{"formula": "the aqueous cleavage of the Si-O bond of SiF3-OSiH3 (a cluster model of SiO2) by acid hydrolysis with H3O⁺", "case": "6 further explicit waters, etchant at 1 mol/L, associative path", "xc": "ωB97M-V/SMD//B3LYP-D4", "remark": "this method missed its lab check; probably too high, as the hydronium must stay beside the bond", "ΔE(IM3, adduct) relative to separated reactants [kJ mol⁻¹]": -23.4, "electronic energy ΔE of the product complex referenced to the free reactants [kJ mol⁻¹]": -37.9}
{"formula": "Si–N bond-breaking reaction of Si(NH₂)₂(OH)-N(SiH₃)₂ (a cluster representing silicon nitride) with F⁻ and NH₄⁺ in water", "case": "associative reaction path, 1 M etchant as a preformed complex, 3 added explicit waters", "xc": "ωB97M-V/SMD//B3LYP-D4", "remark": "this method missed its lab check", "ΔE(IM3, adduct) relative to separated reactants [kJ mol⁻¹]": -112.7, "ΔE_TS4 for 2-fold H transfer vs. separated reactants [kJ mol⁻¹]": -23.3, "electronic energy of the adduct formed as the fourth intermediate, taking the reactants at infinite separation as zero [kJ mol⁻¹]": -41.5, "ΔE_elec(separated reactants → TS5, Si–N bond breaking) [kJ mol⁻¹]": -36.7, "electronic energy ΔE of the product complex referenced to the free reactants [kJ mol⁻¹]": -104.4}
{"formula": "cleavage of the Si–N bond by aqueous OH⁻ in the SiF₃-N(CH₃)SiH₃ cluster model of SiCN", "case": "explicit solvation by 3 further H2O, 1 mol dm⁻³ etchant, by an associative mechanism", "xc": "ωB97M-V/SMD//B3LYP-D4", "remark": "this method missed its lab check", "ΔE(IM3, adduct) relative to separated reactants [kJ mol⁻¹]": -119.7, "E_elec rel. to isolated reactants (TS4, Si-N breaking) [kJ mol⁻¹]": -117.2, "electronic energy ΔE of the product complex referenced to the free reactants [kJ mol⁻¹]": -178.9}